## amorphous indium gallium oxide with an atomic In:Ga ratio of 3:1, O atom (bonded to 2 In and 1 Ga; to 3 In and 1 Ga without the defect; 3.94 Å from the defect) at interstitial H (charge -1; as H on metal; nearest metals In at 1.7 Å, In at 2.1 Å, In at 2.9 Å, Ga at 3.0 Å and In at 3.6 Å)
r²SCAN results
remark: not checked against measurements; a learned potential made the glass; usually not the lowest form at this charge; includes a lasting rearrangement of the glass; without the cell's charged background, about 0.2 eV higher per unit of positive charge; with the core hole its sign may differ
initial-state O 1s core-level binding energy shift relative to the O average in the defect-free film: 0.06 eV
initial-state O 1s core-level binding energy shift relative to the same atom in the defect-free structure: 0.07 eV

## SiO2 glass with six Si atoms per OH group (represented by Si36O75H6), reaction Si-OH + H2S → Si-SH + H2O of one molecule with one Si-OH bond, at one 1.61 Å bond picked as typical, with the attacked Si bonded to 4 O, and the leaving O to 1 H and 1 Si at an angle of 120° to the bond, at the transition state
r²SCAN+rVV10 results
remark: the glass is a bond-switching model
net atomic charge on the attacked Si (Bader): 3.16 e
net Bader charge on the departing O: -1.33 e
Bader charge on the S atom of the molecule: -0.42 e
Bader charge q(H) of the transferred atom: 0.39 e

## Ru atom inserted into amorphous MgAl2O4, q = +3, midgap Fermi level, mean over the most stable site in each supercell
r²SCAN+rVV10 on r²SCAN geometries results
remark: not checked against measurements; a learned potential made the glass
solution energy relative to bulk Ru: 4.94 eV
solution energy with a gas-phase Ru atom as reference: -1.73 eV

## hydroxylated monoclinic HfO2(001), with 7.6 bridging OH per nm², band of the bend of OH bonded to two Hf (the 2nd highest in wavenumber of 3 such; 4 modes per cell), 1.1 nm² cell
PBEsol results
remark: not checked against measurements
IR intensity per cell with the field normal to the surface: 130 km/mol

## α-quartz silica, complex formed by sulfur substituting for oxygen and magnesium substituting for silicon (S_O–Mg_Si), lowest-energy configuration for each charge state
r²SCAN results
remark: not checked against measurements
charge-state -2 relaxation volume, Fermi level pinned to the valence band edge: 36.2 Å3
V_rel (q = -2, EF = CBM): 6.3 Å3
strain derivative of the defect formation energy, dE_f/dε, for biaxial tension in the (001) plane, q = -2, EF at the VBM: -175 meV/%
strain sensitivity of the defect formation energy under [100] uniaxial tensile stress, signed minimum over orientations (q = -2, Fermi level at VBM): -118 meV/%
formation energy change per unit tensile strain under [100] uniaxial stress, highest value over orientations, q = -2, EF at the valence band maximum: -15 meV/%

## amorphous Al2O3/amorphous InGaZnO4 heterostructure, Ga atom (bonded to 3 O at 1.78 to 1.89 Å and 1 N at 1.96 Å; bonded to the added N; 4.2 Å into the amorphous InGaZnO4 from the interface) at an O vacancy with added N (charge +4; spin moment 1 μB; 3.4 Å into the amorphous InGaZnO4 from the interface) in a stack
HSE06 results
remark: one small model of the interface; includes a wider rearrangement of the stack; an unsure alignment; atoms move off their sites; the defect has rebonded away from its first site
Ga IAO charge (ground state): 0.98 e

## clean RuAl(110) surface, ordered monolayer of the carboxylic acid C11H5F17O2 (R-COOH → RCOO* + ½ H2, R = 1H,1H,2H,2H-perfluorodecyl), 2-molecule cell, 2.28 molecules/nm²
optB88-vdW on rev-vdW-DF2 geometries results
remark: not checked against measurements; r2SCAN+rVV10's magnetism here may be an artefact
monolayer formation energy per molecule from the uncoated substrate and the vapor (negative values favorable): -2.46 eV

## amorphous indium gallium oxide with an atomic In:Ga ratio of 1:2, O atom (bonded to 3 Ga; 2.68 Å from the defect) at an O vacancy (charge 0; the missing O was bonded to 1 In and 2 Ga; nearest metals In at 1.6 Å, Ga at 1.7 Å, Ga at 2.4 Å, Ga at 3.2 Å and Ga at 3.7 Å)
r²SCAN results
remark: such values missed their lab check; a learned potential made the glass
C_Q(¹⁷O): 4.44 MHz
asymmetry ηQ of the quadrupole coupling tensor: 0.38